[ωB97M(2) with measured sublimation enthalpies and rev-vdW-DF2's formation energy of the solid] the reaction Al(CH3CH(CH2)CH3)3(g) + RhH(PF3)4(g) → RhAl(s) + 3 CH3C(CH2)CH3(g) + 4 PF3(g) + 2 H2(g) (remark: the same calculation in ωB97M-V missed its lab check): heat of reaction at 298 K (ΔH) = 2.04 eV
[CCSD(T) with measured sublimation enthalpies] the reaction Ir(cod)Cp(g) + 1/2 chd(g) → Ir(s) + cod(g) + 1/2 C6H6(g) + CpH(g), chd: 1,3-cyclohexadiene, cod: 1,5-cyclooctadiene: heat of reaction at 298 K (ΔH) = 0.29 eV
[ωB97M-V with measured sublimation enthalpies] reaction RuCl2(CO)3(g) + 3 N2O(g) → Ru(s) + 3 CO2(g) + Cl2(g) + 3 N2(g) (remark: this method missed its lab check): heat of reaction at 298 K (ΔH) = -8.92 eV
[ωB97M(2) with measured sublimation enthalpies and rev-vdW-DF2's formation energy of the solid] reaction TaBr5(g) + Si2Cl6(g) + 11/2 H2(g) → TaSi2(s) + 5 HBr(g) + 6 HCl(g) (remark: the same calculation in ωB97M-V missed its lab check): heat of reaction at 298 K (ΔH) = 6.57 eV
[ωB97M-V with measured sublimation enthalpies] the reaction Mo(CH2CHCH2)Cp(CO)2(g) + 8 NH3(g) → Mo(s) + 8 HCN(g) + 2 CO(g) + 13 H2(g) (remark: this method missed its lab check): heat of reaction at 298 K (ΔH) = 14.56 eV
[ωB97M-V with measured sublimation enthalpies and rev-vdW-DF2's formation energy of the solid] reaction 7 AlH3(N(CH3)3)(g) + Ta(CH3)3Cl2(g) → Al3Ta(s) + 3 AlH2(CH3)(g) + AlHCl2(g) + 7 N(CH3)3(g) + 7 H2(g) (remark: this method missed its lab check): heat of reaction at 298 K (ΔH) = 1.16 eV
[CCSD(T) with measured sublimation enthalpies and rev-vdW-DF2's formation energy of the solid] reaction Ti(N(CH3)2)4(g) + 3 Al(C2H5)3(g) → Al3Ti(s) + 4 CH3NCH2(g) + 9 C2H4(g) + 13/2 H2(g): heat of reaction at 298 K (ΔH) = 11.20 eV
[ωB97M(2) with measured sublimation enthalpies and rev-vdW-DF2's formation energy of the solid] reaction Ni(Me-amd)2(g) + 3 SiH2Cl2(g) → NiSi(s) + 2 CH3NC(CH3)NCH2(g) + 2 SiHCl3(g) + 3 H2(g), Me-amd: N,N'-dimethylacetamidinate (remark: the same calculation in ωB97M-V missed its lab check): heat of reaction at 298 K (ΔH) = 1.01 eV
[ωB97M(2) with measured sublimation enthalpies and rev-vdW-DF2's formation energy of the solid] reaction Co(CH2CHCH2)(CO)3(g) + 2 SiH3CH3(g) → CoSi2(s) + 3/2 C2H4(g) + C2H2(g) + 3 CO(g) + 9/2 H2(g) (remark: the same calculation in ωB97M-V missed its lab check): heat of reaction at 298 K (ΔH) = 5.88 eV
[ωB97M-V with measured sublimation enthalpies and rev-vdW-DF2's formation energy of the solid] overall reaction WCl6(g) + (5/2) Si2H6(g) = WSi2(s) + 3 SiCl2(g) + (15/2) H2(g) (remark: this method missed its lab check): heat of reaction at 298 K (ΔH) = -2.68 eV
[ωB97M(2) with measured sublimation enthalpies and rev-vdW-DF2's formation energy of the solid] the reaction TiBr4(g) + 9/2 SiH2Cl2(g) → TiSi(s) + 3 SiHCl3(g) + 1/2 SiBr2(g) + 3/2 H2(g) + 3 HBr(g) (remark: the same calculation in ωB97M-V missed its lab check): heat of reaction at 298 K (ΔH) = 2.51 eV
[ωB97M(2) with measured sublimation enthalpies and rev-vdW-DF2's formation energy of the solid] reaction Ni(CH2CHCH2)Cp(g) + 2 SiH3N(CH3)2(g) → NiSi2(s) + 2 CH3NCH2(g) + 4 C2H2(g) + 5 H2(g) (remark: the same calculation in ωB97M-V missed its lab check): heat of reaction at 298 K (ΔH) = 9.99 eV
[CCSD(T) with measured sublimation enthalpies] reaction 1/2 [RhCl(CO)2]2(g) + 1/2 SiH4(g) → Rh(s) + 1/2 SiCl2(g) + 2 CO(g) + H2(g): heat of reaction at 298 K (ΔH) = 0.86 eV
[CCSD(T) with measured sublimation enthalpies and rev-vdW-DF2's formation energy of the solid] the reaction MoOCl4(g) + 11/4 SiH3CH3(g) → MoSi2(s) + 3/4 SiCl4(g) + CO(g) + 17/4 H2(g) + 7/4 CH4(g) + HCl(g): heat of reaction at 298 K (ΔH) = -3.63 eV
[ωB97M-V with measured sublimation enthalpies and rev-vdW-DF2's formation energy of the solid] PtF6(g) + 5/4 Si2H6(g) → PtSi(s) + 3/2 SiF4(g) + 15/4 H2(g) (remark: this method missed its lab check): heat of reaction at 298 K (ΔH) = -21.03 eV
[ωB97M-V with measured sublimation enthalpies and rev-vdW-DF2's formation energy of the solid] reaction Co(acac)3(g) + 3/2 SiH3Cl(g) → CoSi(s) + 9/4 CH3CHCHC(CH3)O(g) + 1/2 SiHCl3(g) + 15/4 CO(g) + 7/2 H2(g), acac: acetylacetonate (remark: this method missed its lab check): heat of reaction at 298 K (ΔH) = 2.74 eV